[PBEsol] RbAuTeSe2 (C2/c): bulk modulus = 20 GPa
[r2SCAN] rhombohedral Cr2VHf2N5 (R3m, #160) (remark: doubtful: the cells may differ in a second way, such as a distortion that only some of them made, so their differences needn't come from the stated change): largest spin moment on one atom = 2.316 μB